Simulation summary

HSE06 on r²SCAN+rVV10 geometries predicts that the 16-formula-unit cell of α-PbO₂-phase TiO₂ containing 1 In and 1 Ta in place of Ti atoms (lowest arrangement found, stress-free) (remark: the same calculation in r2SCAN+rVV10 missed its lab check; the rutile cell can't hold a distortion that may lower it; these methods wrongly put other TiO2 phases below rutile; the α-PbO2-type cell's phonons weren't tested) has an energy relative to the rutile phase of -18.1 meV per formula unit. r²SCAN+rVV10//rev-vdW-DF2 gives the surface reaction Ni(CH₂CHCH₂)₂(a) → Ni(CH₂CHCH₂)(a) + CH₂CHCH₂(a) on Si-terminated NiSi₂(111) with Cl preadsorbed at 7.8 atoms nm⁻² (1.15 nm² cell) (remark: the same calculation in rev-vdW-DF2 missed its lab check on clean surfaces' barriers; the surface itself rearranges; the layer rearranges into a higher form than its reference, and a lower one may exist; it binds differently on the clean surface) an energy of the transition state less that on the clean surface, both relative to the gas of 3.45 eV.